| formula | symmetry | functional | result |
|---|---|---|---|
| C10H10FeN12O2 | P21/c, monoclinic | r²SCAN+rVV10 shifted to the HSE06 gap | refractive index at 589 nm (at 49° from c) 1.59; refractive index at 589 nm (at 30° from a) 2.15; refractive index at 589 nm (along b) 2.27 |
| C8H14I2N2 | Cmce, orthorhombic | r²SCAN+rVV10 shifted to the HSE06 gap | refractive index at 589 nm (along a) 2.23; refractive index at 589 nm (along b) 1.99; refractive index at 589 nm (along c) 1.97 |
| C6H8N2O3 | P-1, triclinic | r²SCAN+rVV10 shifted to the HSE06 gap | refractive index at 589 nm (at 36° from b) 1.47; refractive index at 589 nm (at 48° from c) 1.74; refractive index at 589 nm (at 43° from c) 1.99 |
| VCeO4Cl | C2/m, monoclinic | r²SCAN shifted to the HSE06 gap | refractive index at 589 nm (along b) 2.27; refractive index at 589 nm (at 15° from c) 2.54; refractive index at 589 nm (at 31° from a) 2.68 |
| ScGaTeO6 | P-31c | r²SCAN shifted to the HSE06 gap | refractive index at 589 nm (across c) 1.97; refractive index at 589 nm (along c) 1.93 |
| CaTlIO6 | P-31c, trigonal | r²SCAN shifted to the HSE06 gap | refractive index at 589 nm (across c) 1.99; refractive index at 589 nm (along c) 1.89 |
| In2RbCsI8 | R-3, rhombohedral | r²SCAN shifted to the HSE06 gap with spin–orbit coupling | refractive index at 589 nm (across c) 2.03; refractive index at 589 nm (along c) 1.99 |
| Al3AgTl2F12 | R-3m, rhombohedral | r²SCAN shifted to the HSE06 gap | refractive index at 589 nm (across c) 1.58; refractive index at 589 nm (along c) 1.57 |
| NH4RbSO4 | Pnma, orthorhombic | r²SCAN shifted to the HSE06 gap | refractive index at 589 nm (along a) 1.56; refractive index at 589 nm (along b) 1.54; refractive index at 589 nm (along c) 1.54 |
| CdPb2O2I2 | C2/m, monoclinic | r²SCAN+rVV10 shifted to the HSE06 gap | refractive index at 589 nm (at 47° from c) 2.44; refractive index at 589 nm (along b) 2.54; refractive index at 589 nm (at 14° from a) 2.62 |
| Na3NpCl6 | R-3 | r²SCAN+rVV10 shifted to the HSE06 gap | refractive index at 589 nm (across c) 1.62; refractive index at 589 nm (along c) 1.67 |
| HoLa2Rb3Te6 | C2/m, monoclinic | r²SCAN+rVV10 shifted to the HSE06 gap | refractive index at 589 nm (perpendicular to the ab plane) 2.53; refractive index at 589 nm (along b) 2.79; refractive index at 589 nm (along a) 2.79 |
| LiTeO2Cl | P21/m, monoclinic | r²SCAN+rVV10 shifted to the HSE06 gap | refractive index at 589 nm (at 49° from a) 1.94; refractive index at 589 nm (along b) 2.08; refractive index at 589 nm (at 26° from c) 2.25 |
| Al(HPO4)(H2PO4)·H2O | P21/c, monoclinic | r²SCAN+rVV10 shifted to the HSE06 gap | refractive index at 589 nm (at 44° from a) 1.56; refractive index at 589 nm (along b) 1.57; refractive index at 589 nm (at 23° from c) 1.58 |
| CoSrF5 | C2/c, monoclinic | r²SCAN+U shifted to the HSE06 gap | refractive index at 589 nm (along b) 1.47; refractive index at 589 nm (along c) 1.47; refractive index at 589 nm (perpendicular to the bc plane) 1.57 |
| Bi4ScPaSr2 | P2/m, monoclinic | r²SCAN+rVV10 shifted to the HSE06 gap | refractive index at 589 nm (along a) 2.89; refractive index at 589 nm (along b) 3.56; refractive index at 589 nm (perpendicular to the ab plane) 3.50 |
| C6H8CdN10O4 | C2/c, monoclinic | r²SCAN+rVV10 shifted to the HSE06 gap | refractive index at 589 nm (at 6° from c) 1.60; refractive index at 589 nm (along b) 1.69; refractive index at 589 nm (nearly perpendicular to the bc plane) 1.80 |
| GaKGeO4 | P31c, trigonal | r²SCAN shifted to the HSE06 gap | refractive index at 589 nm (across c) 1.65; refractive index at 589 nm (along c) 1.62 |
| Ba2IClF2 | P4mm, tetragonal | r²SCAN+rVV10 shifted to the HSE06 gap | refractive index at 589 nm (across c) 1.82; refractive index at 589 nm (along c) 1.80 |
| UAlSr2S6 | P21/c, monoclinic | r²SCAN shifted to the HSE06 gap | refractive index at 589 nm (at 8° from a) 2.64; refractive index at 589 nm (along b) 2.64; refractive index at 589 nm (nearly perpendicular to the ab plane) 2.65 |
| TcSr2LiN4 | P21/m, monoclinic | r²SCAN shifted to the HSE06 gap | refractive index at 589 nm (along b) 2.58; refractive index at 589 nm (at 16° from a) 2.68; refractive index at 589 nm (at 32° from c) 2.68 |
| TlPr(SO4)2 | R-3 | r²SCAN shifted to the HSE06 gap | refractive index at 589 nm (across c) 1.72; refractive index at 589 nm (along c) 1.73 |
| PuHCl | R-3m, rhombohedral | r²SCAN+rVV10 shifted to the HSE06 gap | refractive index at 589 nm (across c) 2.43; refractive index at 589 nm (along c) 2.54 |
| PuMnPbO6 | P-31c, trigonal | r²SCAN shifted to the HSE06 gap | refractive index at 589 nm (across c) 2.88; refractive index at 589 nm (along c) 2.72 |